Computed values

Calculations on Y2Sc3Ru2 (C2/m) with DFT (r2SCAN) yield a Sc–Ru nearest-neighbor distance of 2.67 Å and an Y–Ru nearest-neighbor distance of 2.88 Å. Calculations on Ba4CuNb3O12 (Im-3m) with DFT (r2SCAN) yield a Nb–O nearest-neighbor distance of 1.91 Å, a Cu–O nearest-neighbor distance of 2.21 Å and a Ba–O nearest-neighbor distance of 2.91 Å.